Crystal, Symmetry, Method, Shear modulus μ [GPa], Elastic modulus (E) [GPa]
orthorhombic Hf₂ZnN, "Cmcm, orthorhombic", r2SCAN, 108, 265